Calculations on chalcopyrite CdSiAs2 (I-42d, No. 122) with r²SCAN yield a lowest optical phonon at the zone centre (negative if imaginary) of 51.04 cm⁻¹.
Calculations on AlN (P63/mmc, No. 194) (initialized in the NiAs-type phase) with PBE (remark: doubtful) yield a lowest optical phonon at the zone centre (negative if imaginary) of 183.1 cm⁻¹.
With SCAN, we obtain for CsTlBr2 (P-3m1, No. 164) a lowest optical phonon at the zone centre (negative if imaginary) of 27.97 cm⁻¹.
Calculations on Zn2STe (P3m1) with PBE yield a lowest optical phonon at the zone centre (negative if imaginary) of 47.70 cm⁻¹.
With PBE, we obtain for a sheet of ZnHgBr4 a lowest optical phonon at the zone centre (negative if imaginary) of -122.7 cm⁻¹.
With r²SCAN, we obtain for Ta2MoHg (Fm-3m) a lowest optical phonon at the zone centre (negative if imaginary) of 118.9 cm⁻¹.
Calculations on HfSnSSe3 (P3m1, No. 156) (1.5 GPa) with PBE+D3(BJ) yield a lowest optical phonon at the zone centre (negative if imaginary) of 30.23 cm⁻¹.
Calculations on AlGaCO (R3m, No. 160) (10 GPa) with PBEsol yield a lowest optical phonon at the zone centre (negative if imaginary) of 141.3 cm⁻¹.
With PET-OMat-S (machine-learned potential), we obtain for Ge3Si (R3m, No. 160) ((0001) in-plane biaxial strain of -0.75%) a lowest optical phonon at the zone centre (negative if imaginary) of 66.85 cm⁻¹.
With MACE-MPA-0 (machine-learned potential), we obtain for NaMo2O4 (Fd-3m, No. 227) (remark: not the ground state) a lowest optical phonon at the zone centre (negative if imaginary) of -348.9 cm⁻¹.
Calculations on W2S3Se (P3m1, No. 156) (4.5 GPa) with PBE+D3(BJ) yield a lowest optical phonon at the zone centre (negative if imaginary) of 40.30 cm⁻¹, a mean electronic relative permittivity of 13.06 and a long-wavelength refractive index (mean over directions) of 3.614.
With PBE, we obtain for FeB-type TiSi (Pnma, No. 62) (+3% axial strain along [001] at fixed cross-section) a lowest optical phonon at the zone centre (negative if imaginary) of 156.4 cm⁻¹.
Calculations on WTeO6 (R-3) (+2% biaxial strain in the (0001) plane) with PBE yield a lowest optical phonon at the zone centre (negative if imaginary) of 138.6 cm⁻¹, a mean electronic relative permittivity of 5.996 and a long-wavelength refractive index (mean over directions) of 2.449.
With PET-MAD-S 1.6 (machine-learned potential), we obtain for LaYSb2 (P4/mmm) a lowest optical phonon at the zone centre (negative if imaginary) of 51.23 cm⁻¹.
Calculations on smithsonite (ZnCO3) (R-3c, No. 167) with PBEsol yield a lowest optical phonon at the zone centre (negative if imaginary) of 150.8 cm⁻¹, a mean electronic relative permittivity of 3.486, a long-wavelength refractive index (mean over directions) of 1.867 and a birefringence (extraordinary less ordinary index) of -0.255. Measurements on it find a refractive index of 1.7 and a size of the birefringence of 0.23 (smithsonite, at 589 nm).
Calculations on Al2InGaO6 (R3) with SevenNet-l3i5 (machine-learned potential) yield a lowest optical phonon at the zone centre (negative if imaginary) of 159.8 cm⁻¹.
With SevenNet-l3i5 (machine-learned potential), we obtain for HgZnSe2 (P3m1, No. 156) (+2% axial strain along [0001] at fixed cross-section) a lowest optical phonon at the zone centre (negative if imaginary) of 35.92 cm⁻¹.
Calculations on VSi2 (I4/mmm, No. 139) (using the MoSi2 cell parameters) with PBEsol yield a lowest optical phonon at the zone centre (negative if imaginary) of 269.1 cm⁻¹.
With rigid-ion Morse (force field), we obtain for alpha-LiAlO2 a lowest optical phonon at the zone centre (negative if imaginary) of 298.0 cm⁻¹.
With PET-OMat-S (machine-learned potential), we obtain for RhCo6 (Cmcm, No. 63) a lowest optical phonon at the zone centre (negative if imaginary) of -73.68 cm⁻¹.
Calculations on GeSb2Se4 (I-4m2) with LDA yield a lowest optical phonon at the zone centre (negative if imaginary) of -97.86 cm⁻¹.
Calculations on KNaSe (F-43m, No. 216) (using the RbNaSe cell parameters) with SCAN yield a lowest optical phonon at the zone centre (negative if imaginary) of 90.45 cm⁻¹.
With PBEsol, we obtain for LaYO3 (P3m1) (+0.75% uniaxial strain along [0001]) a lowest optical phonon at the zone centre (negative if imaginary) of 118.2 cm⁻¹.
With Stillinger-Weber (force field), we obtain for a two-dimensional crystal of WS2 (+1% uniaxial strain along the shortest lattice vector, other dimensions fixed) a lowest optical phonon at the zone centre (negative if imaginary) of 276.4 cm⁻¹.
With PBEsol, we obtain for HfPN3 (Amm2, No. 38) a lowest optical phonon at the zone centre (negative if imaginary) of 74.17 cm⁻¹.
Calculations on Al4Ga3P5As2 (R3m, No. 160) with PET-OMAD-S (machine-learned potential) yield a lowest optical phonon at the zone centre (negative if imaginary) of 41.65 cm⁻¹.
Calculations on MnPtNi6 (Fm-3m) with SevenNet-0 (machine-learned potential) yield a lowest optical phonon at the zone centre (negative if imaginary) of 85.14 cm⁻¹.
Calculations on TaMnB4 (R3m) with MACE-MPA-0 (machine-learned potential) yield a lowest optical phonon at the zone centre (negative if imaginary) of 172.0 cm⁻¹.
Calculations on BiSc3O6 (R3, No. 146) with SevenNet-0+D3(BJ) (machine-learned potential) yield a lowest optical phonon at the zone centre (negative if imaginary) of 115.7 cm⁻¹.
With PBE, we obtain for Mg2SSe (P4/mmm, No. 123) (+1.5% axial strain along [110] at fixed cross-section) a lowest optical phonon at the zone centre (negative if imaginary) of 93.37 cm⁻¹.
With PBE, we obtain for Ga2PAs (R3m, No. 160) (using the In2PAs cell parameters) a lowest optical phonon at the zone centre (negative if imaginary) of 73.25 cm⁻¹.
With PBE+D3(BJ), we obtain for InGa3Se2S2 (P3m1, No. 156) (uniaxial strain ∥ [1-100]: +1.5%) a lowest optical phonon at the zone centre (negative if imaginary) of 19.57 cm⁻¹.